crystal & symmetry & functional & result \\
\hline
C17H19NO3 & P21 & r2SCAN+rVV10 shifted to the HSE06 gap & refractive index at long wavelengths 1.79; electronic permittivity 3.21; refractive index at 589 nm 1.87; birefringence at long wavelengths 0.133; birefringence at 589 nm 0.188; Abbe number 11 \\
La$_{5}$Mg$_{2}$Ru$_{3}$ & I2$_{1}$3, No. 199 & DFT (r2SCAN) & formation energy -0.28 eV/atom \\
Ti$_{4}$Ga$_{2}$CN & P-3m1, No. 164 & DFT (r2SCAN) & absorption of a small sphere in water (400 to 700 nm) 14 μm²/μm³; absorption of a small sphere in water (700 to 1350 nm) 4.9 μm²/μm³ \\
monoclinic Tl2Ac2US6 & C2/m & r2SCAN+rVV10 & nearest neighbours (U–S) 2.72 Å; nearest neighbours (Ac–S) 2.96 Å; nearest neighbours (Tl–S) 3.18 Å \\